Calculated properties

With rev-vdW-DF2 on r²SCAN+rVV10 geometries, we obtain for the reaction Zr-O + H2S → Zr-SH + H-O of one molecule with one Zr-O bond in non-crystalline ZrO2 (for one representative 2.04 Å Zr–O bond, attacked Zr coordinated by 6 O, leaving O by 3 Zr, at 106° and 142° to the breaking bond) (remark: the same calculation in r2SCAN+rVV10 missed its lab check on reaction energies; a learned potential made the glass; other bonds change too; the search is unsure in glasses with a metal; the attacked bond doesn't fully break) a ΔE_r with respect to the isolated gas molecule and the empty glass host (exothermic if < 0) of 1.55 eV. With DFT-r2SCAN, we obtain for an O atom (bonded to 3 In; 3.09 Å from the defect) at an O vacancy holding one H (charge -1; as H on metal; the missing O was bonded to 2 In, 1 Ga and 1 Zn; nearest metals Zn at 2.0 Å, Ga at 2.1 Å, In at 2.3 Å, In at 2.5 Å and In at 3.2 Å) in amorphous 3:1:1 indium-gallium-zinc oxide (remark: not checked against measurements; a learned potential made the glass; it may ionize in a larger cell; metals trap two of the electrons, and in HSE06 such forms are almost never as stable as charge +1; without the cell's charged background, about 0.2 eV higher per unit of positive charge; with the core hole its sign may differ) an initial-state O 1s core-level shift (CLS) from the mean O binding energy in the defect-free film of -0.19 eV and an initial-state oxygen 1s core-electron binding energy minus that of the same atom without the defect of 0.01 eV. With CCSD(T)//ωB97X-D3(BJ), we obtain for the gas-phase dissociation Pt(CO)3(NH3) → Pt(CO)3 + NH3 (remark: not checked against measurements) a D_0 of 0.20 eV. Calculations on gaseous As(SMe)3 (name: tris(methanethiolato)arsine) with CCSD(T)//ωB97X-D3(BJ) (remark: not checked against measurements) yield an ionisation energy (vertical) of 8.49 eV, an adiabatic ionization potential of 8.14 eV, an EA_adiab of 0.43 eV and a VDE (anion) of 1.53 eV. Calculations on a Ga atom (bonded to 5 O at 1.87 to 2.15 Å) in amorphous Ga-Zn-O with Ga:Zn = 1:2 (pristine structure from quench run 5) with LAK on r²SCAN geometries (remark: such values missed their lab check; a learned potential made the glass) yield a gallium-71 quadrupolar coupling C_Q of 15.9 MHz. With DFT-r2SCAN, we obtain for diffusion of the interstitial F along the coincidence interface of tetragonal MoSi2(110) with Ti-terminated TiN(111) (matched at 4:9 surface cells, rotated by 0.1°, TiN strained by 0.9% and 0.6%) (remark: this method missed its lab check; an idealized interface) an energy barrier to migration along [-111] of 1.63 eV, a migration barrier in the plane, perpendicular to [-111] of 1.63 eV, a lowest-direction migration energy relative to bulk of 1.16 eV and a migration barrier in the easiest direction minus the bulk's, plus the segregation energy of -2.96 eV. With DFT-r2SCAN, we obtain for the complex formed by a tellurium-on-arsenic substitution and a zinc-on-gallium substitution (Te_As–Zn_Ga) in CuAu-I ordered InGaAs2 (P-4m2) (In and Ga in alternate (001) planes (the real alloy is mostly random), charge 0, atom: Te with 1 Ga at 2.69 Å, 1 Zn at 2.74 Å and 2 In at 2.82 to 2.83 Å, part of the defect) a ground-state partial charge on tellurium from Bader analysis of -0.55 e. With r²SCAN + T-matrix, we obtain for a carbon-on-nitrogen substitution (C_N) in wurtzite aluminium nitride (P63mc) (zero net charge, N↑ − N↓ = 1) (remark: not checked against measurements; leaves out scattering by the defect's spin or reorientation) a lowest-lying phonon scattering resonance frequency, phase-shift derived, sharp or broad of 3.7 THz. Calculations on a Ga atom (bonded to 5 O; 3.69 Å from the defect) at an O vacancy (charge 0; the missing O was bonded to 3 Ga; nearest metals Ga at 1.6 Å, Ga at 1.8 Å, Ga at 2.1 Å, Ga at 3.1 Å and Ga at 3.3 Å) in amorphous Ga2O3 (a-Ga2O3) with DFT-r2SCAN (remark: not checked against measurements; a learned potential made the glass; with the core hole its sign may differ) yield an initial-state Ga 1s core-level shift (CLS) from the mean Ga binding energy in the defect-free film of 0.25 eV and an initial-state gallium 1s core-electron binding energy minus that of the same atom without the defect of 0.09 eV. With HSE06-D3(BJ)//r²SCAN+rVV10, we obtain for the etch step (*Ge)SiCl3 + HF(g) + H2O(g) → *GeH + H2O(g) + SiCl3F(g) (HF breaking the last Si-Ge back bond, with H2O as the proton's relay) on (111) surface of germanium with every outermost atom terminated by a single hydrogen atom (1.25 nm² slab model) (remark: r2SCAN+rVV10 missed its lab check on barriers) an activation barrier relative to the adsorbed reactants of 1.83 eV, a barrier height relative to the separated reactants of 1.07 eV and a backward barrier from the surface-bound products of 2.03 eV. Calculations on rutile TiO2 codoped with 1 Be_Ti and 2 Sb_Ti per 16 f.u. (minimum-energy configuration among those examined, no residual stress, sp. gr. P1, rutile parent-cell axes (a ≤ b)) with DFT-PBEsol (remark: the same calculation in r2SCAN+rVV10 missed its lab check; the rutile cell is partly reconstructed; the rutile cell can't hold a distortion that may lower it; the cell is polar, so this may be a frozen ferroelectric's response; undoped rutile TiO2 comes out much too soft) yield an ω_soft (E ∥ a) of 73 1/cm, a soft phonon frequency for polarization along b of 73 1/cm, a c-axis soft-mode frequency of 61 1/cm, a Δε_soft/ε_ion along a of 0.32, a ratio of the soft-mode dielectric strength to the ionic permittivity along b of 0.31 and a fraction of the c-axis ionic permittivity due to the soft mode of 0.60. With r²SCAN+rVV10, we obtain for the band of the umbrella of CH3 bonded to O (2 modes per cell) at the reacting site after the step N-H* + Si(nPr)(OMe)3 → N-Si(nPr)(OMe)2* + MeOH on β-Si3N4(0001) with 6.0 NH2/nm² and 6.0 NH/nm² (A_cell = 1.5 nm²) (remark: not checked against measurements; the product may have lower forms) an IR band intensity per simulation cell (electric field along the surface normal) of 2.4 km/mol. With DFT-r2SCAN, we obtain for an O atom (bonded to 3 Ga; 2.36 Å from the defect) at an O vacancy (charge +2; the missing O was bonded to 3 Ga and 1 Zn; nearest metals Zn at 2.3 Å, Ga at 2.4 Å, Ga at 2.5 Å, Ga at 2.6 Å and Ga at 3.2 Å) in amorphous Ga-Zn-O with Ga:Zn = 5:1 (remark: such values missed their lab check; a learned potential made the glass; includes a lasting rearrangement of the glass) an oxygen-17 quadrupolar coupling C_Q of 4.91 MHz and a quadrupolar asymmetry parameter η_Q of 0.29. With rev-vdW-DF2, we obtain for the band of the bend of SiH bonded to three Ir (the lower in wavenumber of 2 such; one mode per cell) at the reacting site after the step SiH3* → SiH2* + H* (earlier: SiH4 dissociates at its bond to H) on bare (111)-oriented Ir (A_cell = 1.0 nm²) (remark: not checked against measurements; one H had left the Si atom beforehand, which the equation doesn't show; the product may have lower forms) an IR band intensity per simulation cell (electric field along the surface normal) of 0.0 km/mol. Calculations on an isolated S adatom on Hf(0001) with r²SCAN+rVV10 (remark: not checked against measurements; the slab's magnetism may be an artefact) yield an adsorption energy relative to the free atom (negative = bound) of -7.001 eV. Calculations on an excess La atom in non-crystalline TaB2 (relaxed from the largest voids, site-averaged) with DFT-r2SCAN (remark: a learned potential made the glass) yield a Bader charge of La at the saddle point of the lowest-barrier hop of 1.04 e, a volume of the Bader basin of La at the easiest hop's saddle of 18.6 Å3, an atomic magnetic moment of La at the saddle of the minimum-barrier hop of 0 Bohr magnetons and a distance between La and the closest neighboring atom at the saddle point of the lowest-barrier jump of 2.53 Å.